DFT results

Compound	Case	Functional	Remark	ΔEB(Ti 2p) relative to the perfect crystal (initial state, mean of 3 atoms 3.3 Å from the defect centre) [eV]	ΔEB(Sr 3d) relative to the perfect crystal (initial state, mean of 2 atoms 3.9 Å from the defect centre) [eV]	ΔEB(Sr 3d) w.r.t. perfect bulk (initial-state approx., 1 atom, 4.0 Å from defect center) [eV]
tetragonal SrTiO3	Na_Sr defect, q = -1	r²SCAN	such values missed their lab check, which had only other elements	0.01	0.05	0.05